r2SCAN meta-GGA gives Mg2SeS (P-4m2) an average net Bader charge per Mg atom of 1.66 e, an average net Bader charge per Se atom of -1.65 e and an average net Bader charge per S atom of -1.68 e. r2SCAN+rVV10 gives monoclinic Ga2SSeTe (Cc) an average net Bader charge per Ga atom of 1.00 e, an average net Bader charge per Te atom of -0.40 e, an average net Bader charge per Se atom of -0.74 e and an average net Bader charge per S atom of -0.87 e. r2SCAN meta-GGA predicts that monoclinic potassium osmium niobium oxide K2Os3NbO12 (C2) has an average net Bader charge per K atom of 0.92 e, an average net Bader charge per Os atom of 2.57 e, an average net Bader charge per Nb atom of 2.85 e and an average net Bader charge per O atom of -1.03 e. r2SCAN+U gives rhombohedral lanthanum zinc nickel oxide La2ZnNiO6 (R-3) an average net Bader charge per La atom of 2.16 e, an average net Bader charge per Zn atom of 1.42 e, an average net Bader charge per Ni atom of 1.52 e and an average net Bader charge per O atom of -1.21 e.